First-principles data

the transition state of the gas-phase abstraction Nb((CH3)3CN)(N(CH3)2)3 + CH3 → Nb(CH3C(CH2)(CH3)N)(N(CH3)2)3 + CH4, doublet path by ωB97X-D3(BJ) → length of the C-H bond being cleaved 1.33 Å, Mayer bond order of the scissile carbon–hydrogen bond 0.51, incipient C–H bond distance 1.36 Å, MBO of the forming C–H bond 0.55
the gas-phase oxidative addition IrCl3 + CH4 → IrH(CH3)Cl3 by ωB97X-D3(BJ) (remark: a species has a lower, rearranged form) → d(C–H) of the broken bond in the product 2.98 Å, Mayer bond order (MBO) of the cleaved C–H bond in the product 0.00, new Ir–C bond length in the product 1.99 Å, MBO(Ir–C) for the new bond in the product 1.02, new Ir–H bond length in the product 1.54 Å, MBO(Ir–H) for the new bond in the product 0.91
transition state of the gas-phase abstraction Ru(acac)3 + OH → Ru(CH3C(O)CHC(CH2)O)(acac)2 + H2O, triplet path; acac: acetylacetonate by ωB97X-D3(BJ) → length of the C-H bond being cleaved 1.22 Å, Mayer bond order of the scissile carbon–hydrogen bond 0.67, incipient O–H bond distance 1.32 Å, MBO of the forming O–H bond 0.36
gas-phase abstraction Nb(N(CH3)2)5 + CH3 → Nb(CH3NCH2)(N(CH3)2)4 + CH4 by ωB97X-D3(BJ) → bond length r(C–H) (reactant 1, reacting bond) 1.10 Å, Mayer bond order (MBO) of the reactive C–H bond in the first reactant 0.96, Hirshfeld partial charge on the Nb atom of the first reactant 0.85 e, q_Hirshfeld(C) at the reaction site in the first reactant -0.08 e